Compound, Method, Remark, Activation enthalpy at 298 K relative to the separated reactants on the singlet surface [kJ mol⁻¹]
gas-phase protolysis NbH3Cp2 + CH3OH → NbH2(CH3O)Cp2 + H2, PW6B95-D3(BJ)//ωB97X-D3(BJ), the same calculation in ωB97M-V missed its lab check on activation energies, 134.9
the gas-phase protolysis Ir(CH2CHCHCH2)Cp + HCOOH → Ir(CH2CHCHCH2)(HCOO) + CpH, r2SCAN-D4//ωB97X-D3(BJ), the same calculation in ωB97M-V missed its lab check on activation energies; the saddle lies below the separated products, 99.3
the gas-phase insertion SiCl(CH3)3 + GeH2 → CH3GeH2SiCl(CH3)CH3, PBE0-D3(BJ)//ωB97X-D3(BJ), the same calculation in ωB97M-V missed its lab check on activation energies, 57.0
gas-phase ligand exchange GaF3 + Si(CH3)3(N(CH3)2) → Ga(N(CH3)2)F2 + SiF(CH3)3, PW6B95-D3(BJ)//ωB97X-D3(BJ), not checked against measurements, -74.1
gas-phase conversion of Hf(N(CH3)2)4 to Hf(N(CH3)2)3(SiH3) by Si2H6 with elimination of SiH3N(CH3)2, r2SCAN-D4//ωB97X-D3(BJ), not checked against measurements, 47.3
protonolysis reaction WO2ClI(g) + HI(g) → WO2I2(g) + HCl(g), ωB97M-V//ωB97X-D3(BJ), this method missed its lab check on activation energies, 66.4
the gas-phase ligand exchange Pt(MeCp)(CH3)3 + SiCl4 → Pt(MeCp)(CH3)2Cl + SiCl3CH3, r2SCAN-D4//ωB97X-D3(BJ), "not checked against measurements; part of the path wasn't followed, so the barrier may be higher", 165.5
protonolysis reaction Al(C2H5)2F(g) + HF(g) → Al(C2H5)F2(g) + C2H6(g), r2SCAN-D4//ωB97X-D3(BJ), the same calculation in ωB97M-V missed its lab check on activation energies, -40.2